{"formula": "LaGe (lanthanum germanide)", "sg": "P6_3/mmc", "case": "started as NiAs type", "xc": "r²SCAN", "formation energy [eV per atom]": -0.6}
{"formula": "Fe5Cu2Ni intermetallic", "sg": "R-3m", "xc": "MACE-MPA-0 (machine-learned potential)", "formation energy [eV per atom]": 0.1}